We ran r2SCAN+rVV10 on rutile TiO₂ with 4 Ti replaced by Sb, plus 1 Ti vacancy, per 12 formula units (stress-free Pmm2 phase, lowest-energy configuration sampled) (remark: not checked against measurements; the rutile cell can't hold a distortion that may lower it) and found that its effective coordination number of Sb is 5.9, its largest displacement of Sb from its ideal site is 0.11 Å and its largest displacement of O from its ideal site is 0.22 Å.